- Zr₃S₂Se₄ (space group P3m1): rev-vdW-DF2 (remark: doubtful: the gap is so narrow that the bands may be inverted) electron effective mass m* 0.47 m_e
- AgC₆F₅ (space group Cmcm): optPBE-vdW electron effective mass m* 1.51 m_e